First-principles data

| crystal | symmetry | case | method | remark | result | experimental value |
|---|---|---|---|---|---|---|
| TaTi2Ru | P4/mmm | - | HISS | - | D(E) averaged from about 0.2 eV below to about 0.2 eV above EF 0.707 states/eV per atom; average Fermi velocity 4.287 10⁵ m/s | - |
| AsSBr | P-1 | - | LDA | - | average volume per atom 23.0 A^3/atom | - |
| Mg2Y3Zn | P-3m1 | - | r2SCAN | - | average volume per atom 25.9 A^3/atom | - |
| NbO | Pm-3m | [111] axis strained uniaxially by -0.5% | PBEsol+DMFT | - | maximum dynamically screened moment of a d shell in the paramagnetic state 0.119 μB; largest instantaneous d-electron local moment 1.581 μB; effective mass enhancement 1.131 | - |
| Ag2NaAsSe4 | I-4 | - | r²SCAN+D3(BJ) | - | average volume per atom 26.8 A^3/atom | - |
| La4Cu2AuGe | Pmm2 | - | MACE-MPA-0 (machine-learned potential) | - | arithmetic mean of the Voigt and Reuss shear moduli 11.55 GPa; modulus of elasticity (Hill average) 31.90 GPa; highest zone-center phonon frequency of the computed cell 139.5 cm⁻¹; enthalpy of mixing ΔH_mix from the Pmm2 end members La4Au3Ge and La4Cu3Ge 1.845 meV/atom; VRH Poisson's ratio 0.381; longitudinal sound velocity vl (polycrystalline) 2.849 km/s | - |
| LuInTe2 | R3m | - | WC | doubtful: it includes the strain energy of another functional's geometry | E_f -0.84 eV per atom | - |
| CoAl4 | R-3m | - | PET-OMat-S (machine-learned potential) | - | average volume per atom 14.7 A^3/atom | - |
| As4Se3 | R-3m | - | r²SCAN+D4 | - | average volume per atom 23.1 A^3/atom | - |
| BaMgPd2 | R-3m | - | LDA | - | average volume per atom 23.4 A^3/atom | - |
| CdB2SiO6 | R-3 | - | PBEsol | - | harmonic mean of the directional hole effective masses 1.660 m_e; arithmetic mean of the Voigt and Reuss shear moduli 80.46 GPa; modulus of elasticity (Hill average) 208.7 GPa; elastic tensor component C11 405.9 GPa; elastic tensor component C12 130.4 GPa | - |
| ZrNi6Al | P4/mmm | 4 GPa | PBEsol | - | average volume per atom 11.5 A^3/atom | - |
| CaTa2O6 | C2/m | - | HSE06 | - | calculated Eg^dir 5.734 eV | - |
| ordered In0.5Ga0.5Sb | P-4m2 | shear strain of +5.4% between the [110] and [001] directions | SOGGA | - | lowest zone-centre optic mode frequency (negative when imaginary) 31.33 cm⁻¹ | - |
| Al4As3Bi | Amm2 | fixed Ga4As3Bi cell | PBEsol | - | lowest zone-centre optic mode frequency (negative when imaginary) 34.82 cm⁻¹ | - |
| BaLaZn2Si2 | P-3m1 | (0001)-plane biaxial strain: +1% | sX-LDA | - | D(E) averaged from about 0.2 eV below to about 0.2 eV above EF 0.562 states/eV per atom | - |
| Sn3Si2C | Cm | - | r2SCAN | - | average volume per atom 22.6 A^3/atom | - |
| ordered Zr1.5Ti0.5VC3 | P3m1 | - | r2SCAN | - | calculated VBM–CBM gap 0.00 eV | - |
| CsRbZnSe | F-43m | - | TASK | - | electron effective mass 0.43 m_e | - |
| CePdSb | P6_3/mmc | - | PBEsol+SOC | - | D(E) averaged from about 0.2 eV below to about 0.2 eV above EF 2.971 states/eV per atom; largest single-site spin moment (m_max) 0.787 μB; maximum on-site orbital magnetic moment (absolute value) 0.659 μB | CePdSb (phase not stated): ordered moment = 0.9 μB (for Ce, low temperature) |
| Na2La4Ta2S11O | P1 | 1.5 GPa | r2SCAN | without LO-TO splitting | highest Γ-point phonon frequency 661 cm⁻¹ | - |
| Cr7Ge | Pm-3 | (001)-plane biaxial strain: +1% | PET-OMat-S (machine-learned potential) | - | strain energy 2.896 meV/atom; average in-plane stress (tensile positive) 3.918 GPa | - |
| Ga2S3 | Imm2 | +1% biaxial strain in the (001) plane, other dimensions held | evGW0@r²SCAN | - | calculated Eg^dir 3.325 eV | unstrained Ga2S3 (Cc): band gap = 3.2 eV |
| zincblende CdTe | F-43m | shear strain of +2.25% between the [001] and [110] directions | PBEsol+D3(BJ) | - | calculated Eg^dir 0.719 eV | unstrained CdTe (F-43m): band gap = 1.45 eV (298 K) |
| Ca2PtB | R3m | - | rev-vdW-DF2 | - | D(E) averaged from about 0.2 eV below to about 0.2 eV above EF 0.826 states/eV per atom | - |
| BaIr2Sn2 | I4/mmm | - | SevenNet-l3i5 (machine-learned potential) | - | E_f -0.43 eV per atom | - |
| Hf3VCN3 | I4mm | - | PET-OMat-S (machine-learned potential) | not the ground state; without LO-TO splitting | highest Γ-point phonon frequency 630 cm⁻¹ | - |
| In5Ga2N5As2 | R3m | at 3 GPa | PBEsol | without LO-TO splitting | highest Γ-point phonon frequency 623 cm⁻¹ | - |
| CTi2 | P-3m1 | - | PBEsol | - | D(E) averaged from about 0.2 eV below to about 0.2 eV above EF 0.758 states/eV per atom; average Fermi velocity 2.465 10⁵ m/s | - |
| Sc3In4Si2 | P-62m | - | r2SCAN | - | D(E) averaged from about 0.2 eV below to about 0.2 eV above EF 0.498 states/eV per atom | - |
| RbKPb2S3 | Cm | - | BEEF-vdW | doubtful: the cell and its end members may not have kept one structure | enthalpy of mixing ΔH_mix from the C2/m end members K2Pb2S3 and Rb2Pb2S3 0.117 meV/atom | - |
| Sr4Br3Cl5 | Pm | - | PET-OMAD-S+D3(BJ) (machine-learned potential) | - | arithmetic mean of the Voigt and Reuss shear moduli 10.95 GPa; modulus of elasticity (Hill average) 28.80 GPa; highest zone-center phonon frequency of the computed cell 207.8 cm⁻¹; enthalpy of mixing ΔH_mix from the Pnma end members SrBr2 and SrCl2 9.564 meV/atom; VRH Poisson's ratio 0.314; longitudinal sound velocity vl (polycrystalline) 3.349 km/s | - |